Simulation summary

Hf-Pt-Al compound Hf6PtAl2 (space group P-62m), P = 6 GPa by OFR2 → density of states within about 0.2 eV of the Fermi energy 0.787 states/eV per atom
GaAl3AsSb3 (space group P3m1) by optB88-vdW (remark: without LO-TO splitting) → highest-frequency Γ mode without LO–TO splitting 339 1/cm
Ga4Al2N4SbP (space group Cm) by DFT (LDA) → density of states within about 0.4 eV of the Fermi energy 0.102 states/eV per atom
BaIn4Ge2Si (space group P4/mmm) by SevenNet-l3i5 (machine-learned potential) → volume per atom 27 Å³ per atom
zinc titanium fluoride (ZnTiF6) (space group Fm-3m) by DFT-r2SCAN → static k value 8
GaY2BP4 (space group Pm), in the GaIn2BP4 lattice by PET-OMat-S (machine-learned potential) (remark: without LO-TO splitting) → highest-frequency Γ mode without LO–TO splitting 624 1/cm
PbCdSSe (space group R3m) by DFT-PBEsol → elastic-constant Debye temperature TD 214.7 K
Hg4ZnS3Se2 (space group R3m) by HSEsol → theoretical band-gap energy 0.2 eV